Computed values

1. Ag3HfF7 (space group Cm): DFT-PBEsol energy of formation -2.19 eV per atom
2. NiPd3Pt4Sn4 (space group Cm): DFT-PBEsol energy of formation -0.43 eV per atom
3. ilmenite-type sodium manganese trichloride: DFT-PBEsol energy of formation -1.37 eV per atom [measured: formation enthalpy = -214.5 kcal/mol (298 K, solution calorimetry)]
4. La4Sc4Ge4CN (space group Cmmm): PET-OMAD-S (machine-learned potential) energy of formation -1.03 eV per atom